First-principles data

* low-density amorphous InGaZnO4 (5.53 g/cm³), Zn atom (bonded to 4 O; 3.13 Å from the defect) at an O vacancy (charge +2; the missing O was bonded to 2 In and 2 Zn; nearest metals In at 2.0 Å, Zn at 2.5 Å, In at 2.6 Å, Zn at 3.1 Å and Zn at 3.3 Å): LAK on r2SCAN geometries (remark: such values missed their lab check; a learned potential made the glass; includes a lasting rearrangement of the glass; the sign means little, as η is near 1) quadrupole coupling C_Q of ⁶⁷Zn -18.4 MHz